Calculated properties

## Ba3HgNb2O9 (P-3m1, trigonal)
HSE06 hybrid DFT results
computed band gap: 4.14 eV